First-principles data

r2SCAN meta-GGA run on Rh2TaIn (space group P4/mmm) finished: 4d orbital population per Rh atom (occupied states) = 8.3, mean energy of the filled rhodium 4d states measured from the Fermi level = -2.94 eV, 5d orbital population per Ta atom (occupied states) = 3.7, mean energy of the filled tantalum 5d states measured from the Fermi level = -2.93 eV, 5s orbital population per In atom (occupied states) = 1.0, mean energy of the filled indium 5s states measured from the Fermi level = -6.86 eV
r2SCAN meta-GGA run on Ca2Pd3GaSi4 (space group P-4m2, tetragonal) finished: 3p orbital population per Si atom (occupied states) = 3.1, mean energy of the filled silicon 3p states measured from the Fermi level = -3.40 eV
r2SCAN meta-GGA run on Zn5Al (space group P4/mmm) finished: 3d orbital population per Zn atom (occupied states) = 10, mean energy of the filled zinc 3d states measured from the Fermi level = -7.92 eV, 3p orbital population per Al atom (occupied states) = 2.8, mean energy of the filled aluminum 3p states measured from the Fermi level = -4.52 eV
r2SCAN meta-GGA run on Ca2Au3InAl4 (space group P-4m2, tetragonal) finished: 5d orbital population per Au atom (occupied states) = 9.6, mean energy of the filled gold 5d states measured from the Fermi level = -5.50 eV, 5s orbital population per In atom (occupied states) = 1.1, mean energy of the filled indium 5s states measured from the Fermi level = -6.38 eV, 5p orbital population per In atom (occupied states) = 2.5, mean energy of the filled indium 5p states measured from the Fermi level = -3.46 eV
r2SCAN+U run on CoFeF5 (space group Immm, orthorhombic) finished: 3d orbital population per Co atom (occupied states) = 7.1, occupied Co 3d band center relative to the valence band maximum = -2.32 eV, 3d orbital population per Fe atom (occupied states) = 5.5, occupied Fe 3d band center relative to the valence band maximum = -6.15 eV, 2p orbital population per F atom (occupied states) = 5.7, occupied F 2p band center relative to the valence band maximum = -3.61 eV
r2SCAN meta-GGA run on Rb2OsF6 (space group P-3m1, trigonal) finished: 4p orbital population per Rb atom (occupied states) = 6.0, occupied Rb 4p band center relative to the valence band maximum = -10.49 eV, 5d orbital population per Os atom (occupied states) = 5.4, occupied Os 5d band center relative to the valence band maximum = -4.02 eV, 2p orbital population per F atom (occupied states) = 5.6, occupied F 2p band center relative to the valence band maximum = -5.56 eV
r2SCAN+U+rVV10 run on C3H9Cl3MnN2O2 (space group Pca21, orthorhombic) finished: 2p orbital population per N atom (occupied states) = 3.5, occupied N 2p band center relative to the valence band maximum = -6.87 eV, 1s orbital population per H atom (occupied states) = 0.5, occupied H 1s band center relative to the valence band maximum = -7.58 eV, 3d orbital population per Mn atom (occupied states) = 5.2, occupied Mn 3d band center relative to the valence band maximum = -2.28 eV
r2SCAN meta-GGA run on Ra3Re2O9 (space group R-3m) finished: 5d orbital population per Re atom (occupied states) = 4.1, mean energy of the filled rhenium 5d states measured from the Fermi level = -6.27 eV, 2p orbital population per O atom (occupied states) = 5.0, mean energy of the filled oxygen 2p states measured from the Fermi level = -4.68 eV
r2SCAN+rVV10 run on C12H8CuIN4 (space group P-1, triclinic) finished: 1s orbital population per H atom (occupied states) = 0.6, occupied H 1s band center relative to the valence band maximum = -7.33 eV, 5p orbital population per I atom (occupied states) = 5.6, occupied I 5p band center relative to the valence band maximum = -2.33 eV
r2SCAN meta-GGA run on Ca3Pt2Ga2 (space group Pbcm) finished: 5d orbital population per Pt atom (occupied states) = 9.2, mean energy of the filled platinum 5d states measured from the Fermi level = -3.36 eV, 4s orbital population per Ga atom (occupied states) = 1.5, mean energy of the filled gallium 4s states measured from the Fermi level = -6.35 eV, 4p orbital population per Ga atom (occupied states) = 2.9, mean energy of the filled gallium 4p states measured from the Fermi level = -2.24 eV
r2SCAN+rVV10 run on TlLuGeTe3 (space group P21/m, monoclinic) finished: 4s orbital population per Ge atom (occupied states) = 1.7, occupied Ge 4s band center relative to the valence band maximum = -7.68 eV, 4p orbital population per Ge atom (occupied states) = 2.3, 5s orbital population per Te atom (occupied states) = 1.7, occupied Te 5s band center relative to the valence band maximum = -10.88 eV, 5p orbital population per Te atom (occupied states) = 4.4
r2SCAN meta-GGA run on Sr2AcRuO6 (space group P21/c, monoclinic) finished: 2p orbital population per O atom (occupied states) = 4.9, occupied O 2p band center relative to the valence band maximum = -2.21 eV
r2SCAN+rVV10 run on BaCaMnS3 (space group Cmcm, orthorhombic) finished: 5p orbital population per Ba atom (occupied states) = 6.0, occupied Ba 5p band center relative to the valence band maximum = -12.41 eV, 3d orbital population per Mn atom (occupied states) = 5.4, occupied Mn 3d band center relative to the valence band maximum = -2.35 eV, 3p orbital population per S atom (occupied states) = 5.3, occupied S 3p band center relative to the valence band maximum = -2.10 eV
r2SCAN meta-GGA run on SrCa2Ag2Ge2 (space group R-3m) finished: 4d orbital population per Ag atom (occupied states) = 9.8, mean energy of the filled silver 4d states measured from the Fermi level = -5.08 eV, 4s orbital population per Ge atom (occupied states) = 1.7, mean energy of the filled germanium 4s states measured from the Fermi level = -8.34 eV, 4p orbital population per Ge atom (occupied states) = 4.1, mean energy of the filled germanium 4p states measured from the Fermi level = -1.85 eV
r2SCAN meta-GGA run on Y2Ni5Cu5 (space group Pmmm, orthorhombic) finished: 4d orbital population per Y atom (occupied states) = 2.2, mean energy of the filled yttrium 4d states measured from the Fermi level = -2.93 eV, 3d orbital population per Ni atom (occupied states) = 8.9, mean energy of the filled nickel 3d states measured from the Fermi level = -1.65 eV, 3d orbital population per Cu atom (occupied states) = 9.7, mean energy of the filled copper 3d states measured from the Fermi level = -3.36 eV
r2SCAN meta-GGA run on La5Re2O12 (space group C2/m, monoclinic) finished: 2p orbital population per O atom (occupied states) = 4.8, occupied O 2p band center relative to the valence band maximum = -4.01 eV